Within r2SCAN+rVV10, NaBa4P3O (No. 140) is found to have a mean net atomic charge of Na from Bader analysis of 0.80 e, a mean net atomic charge of Ba from Bader analysis of 1.31 e, a mean net atomic charge of P from Bader analysis of -1.54 e and a mean net atomic charge of O from Bader analysis of -1.43 e.
Within r2SCAN meta-GGA, Am2Ti2O7 (No. 36) is found to have a mean net atomic charge of Am from Bader analysis of 2.13 e, a mean net atomic charge of Ti from Bader analysis of 2.30 e and a mean net atomic charge of O from Bader analysis of -1.27 e.
LiTbGe (No. 189) was studied in r2SCAN meta-GGA, where its mean net atomic charge of Li from Bader analysis equals 0.84 e, its mean net atomic charge of Tb from Bader analysis equals 1.46 e and its mean net atomic charge of Ge from Bader analysis equals -2.30 e.
Ca2Ni5Cu5 (No. 47) was studied in r2SCAN meta-GGA, where its mean net atomic charge of Ca from Bader analysis equals 1.38 e, its mean net atomic charge of Ni from Bader analysis equals -0.32 e and its mean net atomic charge of Cu from Bader analysis equals -0.23 e.
CaPd4P2 (P42/mnm) was studied in r2SCAN meta-GGA, where its mean net atomic charge of Ca from Bader analysis equals 1.44 e, its mean net atomic charge of Pd from Bader analysis equals -0.18 e and its mean net atomic charge of P from Bader analysis equals -0.36 e.
La3IrSe2 (No. 70) was studied in r2SCAN+rVV10, where its mean net atomic charge of La from Bader analysis equals 1.57 e, its mean net atomic charge of Ir from Bader analysis equals -1.99 e and its mean net atomic charge of Se from Bader analysis equals -1.37 e.
La2YSb3 (No. 164) was studied in r2SCAN+rVV10, where its mean net atomic charge of La from Bader analysis equals 1.59 e, its mean net atomic charge of Y from Bader analysis equals 1.75 e and its mean net atomic charge of Sb from Bader analysis equals -1.64 e.
Within r2SCAN+U, Bi2Cr3O8 (No. 186) is found to have a mean net atomic charge of Bi from Bader analysis of 1.88 e, a mean net atomic charge of Cr from Bader analysis of 1.95 e and a mean net atomic charge of O from Bader analysis of -1.20 e.
Pb6SeS5 (No. 12) was studied in r2SCAN+rVV10, where its mean net atomic charge of Pb from Bader analysis equals 1.04 e, its mean net atomic charge of Se from Bader analysis equals -0.95 e and its mean net atomic charge of S from Bader analysis equals -1.05 e.
La6In5Ga (Cmmm) was studied in r2SCAN meta-GGA, where its mean net atomic charge of La from Bader analysis equals 1.19 e, its mean net atomic charge of In from Bader analysis equals -1.17 e and its mean net atomic charge of Ga from Bader analysis equals -1.29 e.
Ho7PtI12 (No. 148) was studied in r2SCAN+rVV10, where its mean net atomic charge of Ho from Bader analysis equals 1.68 e, its mean net atomic charge of Pt from Bader analysis equals -3.22 e and its mean net atomic charge of I from Bader analysis equals -0.71 e.
Within r2SCAN+rVV10, C14H13N3O4S (P-1) is found to have a mean net atomic charge of C from Bader analysis of 0.04 e, a mean net atomic charge of H from Bader analysis of 0.11 e, a mean net atomic charge of O from Bader analysis of -0.94 e, a mean net atomic charge of N from Bader analysis of -0.46 e and a mean net atomic charge of S from Bader analysis of 3.16 e.
Within r2SCAN meta-GGA, Pd2CuZn3 (No. 123) is found to have a mean net atomic charge of Pd from Bader analysis of -0.48 e, a mean net atomic charge of Cu from Bader analysis of -0.17 e and a mean net atomic charge of Zn from Bader analysis of 0.38 e.
Within r2SCAN+rVV10, Ba6S5F (No. 12) is found to have a mean net atomic charge of Ba from Bader analysis of 1.40 e, a mean net atomic charge of S from Bader analysis of -1.50 e and a mean net atomic charge of F from Bader analysis of -0.90 e.
Within r2SCAN+rVV10, Sr2As (No. 58) is found to have a mean net atomic charge of Sr from Bader analysis of 1.15 e and a mean net atomic charge of As from Bader analysis of -2.30 e.
Within r2SCAN meta-GGA, MgPt(BO3)2 (R-3) is found to have a mean net atomic charge of Mg from Bader analysis of 1.78 e, a mean net atomic charge of Pt from Bader analysis of 1.73 e, a mean net atomic charge of B from Bader analysis of 2.42 e and a mean net atomic charge of O from Bader analysis of -1.39 e.
Within r2SCAN meta-GGA, Sc2Ni2Zn (No. 71) is found to have a mean net atomic charge of Sc from Bader analysis of 1.49 e, a mean net atomic charge of Ni from Bader analysis of -1.23 e and a mean net atomic charge of Zn from Bader analysis of -0.52 e.
Within r2SCAN meta-GGA, VMnAs2 (No. 164) is found to have a mean net atomic charge of V from Bader analysis of 1.16 e, a mean net atomic charge of Mn from Bader analysis of 0.88 e and a mean net atomic charge of As from Bader analysis of -1.02 e.
Within r2SCAN meta-GGA, Ba2Pd6SiSb (No. 166) is found to have a mean net atomic charge of Ba from Bader analysis of 1.35 e, a mean net atomic charge of Pd from Bader analysis of -0.58 e, a mean net atomic charge of Si from Bader analysis of 0.77 e and a mean net atomic charge of Sb from Bader analysis of 0.03 e.
CuMn3Cr8S16 (No. 160) was studied in r2SCAN meta-GGA, where its mean net atomic charge of Cu from Bader analysis equals 0.63 e, its mean net atomic charge of Mn from Bader analysis equals 1.26 e, its mean net atomic charge of Cr from Bader analysis equals 1.41 e and its mean net atomic charge of S from Bader analysis equals -0.98 e.
Sc3FeCo2 (P4/mmm) was studied in r2SCAN meta-GGA, where its mean net atomic charge of Sc from Bader analysis equals 1.40 e, its mean net atomic charge of Fe from Bader analysis equals -1.21 e and its mean net atomic charge of Co from Bader analysis equals -1.50 e.
Within r2SCAN meta-GGA, NiSbSe (Pmn21) is found to have a mean net atomic charge of Ni from Bader analysis of 0.09 e, a mean net atomic charge of Sb from Bader analysis of 0.47 e and a mean net atomic charge of Se from Bader analysis of -0.55 e.
Within r2SCAN+rVV10, Cm(NO3)(SO4)·3H2O (No. 11) is found to have a mean net atomic charge of N from Bader analysis of 0.90 e, a mean net atomic charge of H from Bader analysis of 0.64 e, a mean net Bader charge per curium atom of 2.30 e, a mean net atomic charge of S from Bader analysis of 4.08 e and a mean net atomic charge of O from Bader analysis of -1.11 e.
Within r2SCAN meta-GGA, Mn2Cu5Au5 (No. 12) is found to have a mean net atomic charge of Mn from Bader analysis of 0.97 e, a mean net atomic charge of Cu from Bader analysis of 0.19 e and a mean net atomic charge of Au from Bader analysis of -0.58 e.
Within r2SCAN meta-GGA, CaCo3 (No. 166) is found to have a mean net atomic charge of Ca from Bader analysis of 1.27 e and a mean net atomic charge of Co from Bader analysis of -0.42 e.
SrPdVO5 (No. 2) was studied in r2SCAN meta-GGA, where its mean net atomic charge of Sr from Bader analysis equals 1.67 e, its mean net atomic charge of Pd from Bader analysis equals 1.30 e, its mean net atomic charge of V from Bader analysis equals 2.23 e and its mean net atomic charge of O from Bader analysis equals -1.04 e.
Within r2SCAN meta-GGA, Sc8P4Se3 (No. 12) is found to have a mean net atomic charge of Sc from Bader analysis of 1.54 e, a mean net atomic charge of P from Bader analysis of -1.94 e and a mean net atomic charge of Se from Bader analysis of -1.53 e.
C20H18Cl4N8Pd2 (No. 2) was studied in r2SCAN+rVV10, where its mean net atomic charge of Pd from Bader analysis equals 0.78 e, its mean net atomic charge of C from Bader analysis equals 0.24 e, its mean net atomic charge of N from Bader analysis equals -0.81 e, its mean net atomic charge of H from Bader analysis equals 0.13 e and its mean net atomic charge of Cl from Bader analysis equals -0.56 e.
niobium dioxide (NbO2) (No. 61) was studied in r2SCAN meta-GGA, where its mean net atomic charge of Nb from Bader analysis equals 2.50 e and its mean net atomic charge of O from Bader analysis equals -1.25 e.
Within r2SCAN meta-GGA, BaAu2GaGe (No. 129) is found to have a mean net atomic charge of Ba from Bader analysis of 1.31 e, a mean net atomic charge of Au from Bader analysis of -0.87 e, a mean net atomic charge of Ga from Bader analysis of 0.35 e and a mean net atomic charge of Ge from Bader analysis of 0.07 e.
LaRh2Al9 (No. 191) was studied in r2SCAN meta-GGA, where its mean net atomic charge of La from Bader analysis equals 1.40 e, its mean net atomic charge of Rh from Bader analysis equals -5.25 e and its mean net atomic charge of Al from Bader analysis equals 1.01 e.
LaAlSi (P-6m2) was studied in r2SCAN meta-GGA, where its mean net atomic charge of La from Bader analysis equals 1.34 e, its mean net atomic charge of Al from Bader analysis equals 1.05 e and its mean net atomic charge of Si from Bader analysis equals -2.39 e.